First-principles data

We ran r2SCAN+rVV10 on orthorhombic AlSiNSeF₂ (Cmcm, #63) and found that its average volume per atom is 14.0 Å³/atom. When monoclinic ZnInTe (Cm, #8) is calculated with r2SCAN+rVV10, the average volume per atom is 28.4 Å³/atom. When orthorhombic MnFe₄C₃ (Cmcm, #63) is calculated with DFT (r2SCAN), the average volume per atom is 9.4 Å³/atom. We ran r2SCAN+rVV10 on monoclinic MoSbO₅ (P2₁/c, #14) and found that its average volume per atom is 11.4 Å³/atom.